Calculated properties

Task: estimate the transition-state theory on HSE06-D3(BJ)//r2SCAN+rVV10 result for the reaction O-[C3H9Si]* + Hf(NMe2)4 → O-Hf(NMe2)3* + [C3H9Si]NMe2 (Hf(NMe2)4 = tetrakis(dimethylamido)hafnium) at a full inhibitor layer of (dimethylamino)trimethylsilane (bound by SiMe3(NMe2) → SiC3H9* + C2H6N*; 0.8 per nm²) on bare a-HfO2 (in-plane cell area 1.19 nm², pressure of the gas 10 Pa) (remark: not checked against measurements; one patch of a glass that a learned potential made; with estimated vibrations).
Answer: Arrhenius activation energy at 250 °C, relative to the adsorbed state 1.37 eV, log10 of the first-order rate constant for reaction of the adsorbed species, in s⁻¹, at 250 °C -0.1, base-10 logarithm of the reverse rate coefficient in s⁻¹ at 250 °C -1.9 and log10 of the reactive uptake coefficient at 250 °C -6.5